{"formula": "orthorhombic Sr2FeInO5", "sg": "Ima2, orthorhombic", "xc": "r2SCAN meta-GGA", "calculated density [g/cc]": 5.34, "ΔE vs. competing phases [meV/atom]": 28, "cohesive energy (E_coh) [eV atom⁻¹]": 5.15}
{"formula": "orthorhombic Li3LuF6", "sg": "Cmc2_1, orthorhombic", "xc": "HSE06 hybrid DFT", "calculated direct band gap [eV]": 8.79}
{"formula": "orthorhombic rubidium ferrate", "sg": "Pnma, orthorhombic", "xc": "r2SCAN+U", "remark": "the magnetic order is undecided", "highest magnetic moment on any atom [Bohr magnetons]": 1.43, "saturation magnetisation μ_0M_s [T]": 0.00, "energy of the lowest non-ferromagnetic order relative to the ferromagnetic state [meV per magnetic atom]": 0.0}
{"formula": "orthorhombic V3GaN", "sg": "Cmcm, orthorhombic", "case": "nonmagnetic calculation", "xc": "r2SCAN meta-GGA", "modulus of elasticity in shear [GPa]": 86, "E [GPa]": 226}
{"formula": "tetragonal Cs2MnPdCl6", "sg": "P4/mmm, tetragonal", "xc": "r2SCAN+U+rVV10", "highest magnetic moment on any atom [Bohr magnetons]": 4.44, "saturation magnetisation μ_0M_s [T]": 0.00, "modulus of the electron spin polarization P(EF) [%]": 0.0, "energy of the lowest non-ferromagnetic order relative to the ferromagnetic state [meV per magnetic atom]": -31}
{"formula": "tetragonal K4TiMn2Sb4", "sg": "I-42m, tetragonal", "xc": "r2SCAN+rVV10", "maximum altermagnetic splitting ΔE_max [eV]": 0.81, "average altermagnetic spin splitting [eV]": 0.253, "stabilization energy of the best altermagnetic state over the best non-altermagnetic state [meV per magnetic atom]": 0.6}
{"formula": "orthorhombic Sr2PdO3", "sg": "Immm, orthorhombic", "case": "start: HSE06", "xc": "G₀W₀@HSE06 with spin-orbit coupling", "calculated electronic band gap [eV]": 2.85}
{"formula": "orthorhombic Sr2Bi2MnO6", "sg": "Imm2, orthorhombic", "xc": "r2SCAN meta-GGA", "formation energy from the elements [eV atom⁻¹]": -2.07}
{"formula": "orthorhombic TlI7", "sg": "P2_12_12, orthorhombic", "xc": "r2SCAN+rVV10", "magnetic moment per atom [μB per atom]": 0.00}
{"formula": "cubic KAlF3", "sg": "Fm-3m, cubic", "xc": "r2SCAN meta-GGA", "formation energy from the elements [eV atom⁻¹]": -3.00}
{"formula": "cadmium chromium sulfide thiospinel", "lab value": "refractive index 2.84 (spinel, at 10000 nm, 298 K, ellipsometry)", "xc": "PBEsol+U, of the electrons alone, at long wavelengths", "optical index n": 3.058, "optical anisotropy Δn": 0.000}
{"formula": "rock-salt nickel(II) oxide", "xc": "r2SCAN+U", "ferromagnetic stabilization energy at fixed geometry [meV per magnetic atom]": -111.9, "Δ(E_↑↓ − E_↑↑) per 1% increase in cell volume [meV per magnetic atom]": 3.35, "(V_↑↑ − V_↑↓)/V_↑↓ [%]": 1.32, "FM/AFM ratio of local magnetic moment magnitudes": 1.03, "−Δ(EFM − E_AFM)/(EFM − E_AFM) for a 1% volume increase [%]": 3.0, "stabilisation energy of antiparallel over parallel spin order on the same fixed structure [meV per magnetic atom]": 112}